Simulation summary

Sr4Cu2Fe3O8Se2 [No. 139] was studied in r2SCAN meta-GGA, where its dNN(Fe–O) equals 1.84 Å, its dNN(Sr–O) equals 2.44 Å and its dNN(Cu–Se) equals 2.47 Å. Rb2MgPu3O12 [R-3m] was studied in r2SCAN meta-GGA, where its calculated energy band gap equals 1.05 eV. Within r2SCAN meta-GGA, Tb(SeO3)Cl [No. 62] is found to have an effective mass of holes in the a direction of 2.9 mₑ, a c-axis hole mass mh,c of 4.7 mₑ and a hole effective mass along the b axis of 8.6 mₑ. Within r²SCAN+U shifted to the HSE06 gap, CoMnB2O5 [No. 2] is found to have a n(589 nm) at 33° from the a axis of 1.72, a RI at 589 nm (vibration direction 36° from b) of 1.79 and a n (λ = 589 nm, E at 42° to c) of 1.81.